[PBE0] Sr2Al2SiO7 [P-421m]: electronic band gap at the PBE0 level = 6.74 eV; vs observed: optical gap 5.72 eV (tetragonal, powder, host absorption edge, undoped, diffuse reflectance)